[HSE06] RuPdP (F-43m): bulk modulus K = 241 GPa
[MACE-MPA-0 (machine-learned potential)] K5PtCuO2 (P4/mmm), in the K5PtAuO2 lattice: bulk modulus K = 20 GPa
[MACE-MPA-0 (machine-learned potential)] MnNi2 (Cmcm) (remark: not the ground state): bulk modulus K = 141 GPa
[r2SCAN+rVV10] WHf2Se3Te3 (Cm), at 4 gigapascals: bulk modulus K = 60 GPa
[LDA] PbBiPO6 (P312): bulk modulus K = 114 GPa
[r2SCAN+D3(BJ)] P2Se3 (P-3m1): bulk modulus K = 44 GPa
[GGA-PBEsol] Ag9Li (Pmmm): bulk modulus K = 102 GPa
[rVV10] Ge3H10Cl2N2O4 (P-1): bulk modulus K = 16 GPa
[HSE06] MgSn3N4 (Pm-3m): bulk modulus K = 174 GPa
[PET-OMAD-S (machine-learned potential)] Zr3TaSn2 (P-3m1): bulk modulus K = 122 GPa
[HSE06] TaPt2Ni (Pmmn): bulk modulus K = 274 GPa
[PET-OMat-S (machine-learned potential)] Ge6Si3C (I-4m2): bulk modulus K = 77 GPa
[PET-OMat-S (machine-learned potential)] FeGe2 (C2/m): bulk modulus K = 127 GPa
[LDA] LaMnTiSi2 (I-4m2): bulk modulus K = 118 GPa
[SevenNet-0 (machine-learned potential)] Al5N3As2 (C2): bulk modulus K = 111 GPa
[rigid-ion Morse (force field)] MnCr2SnO6 (R3): bulk modulus K = 189 GPa